We ran DFT (r2SCAN) on Nb5Hf (C2/m) and found that its mean distance from the Hf site to its 8 nearest neighbours is 2.965 Å.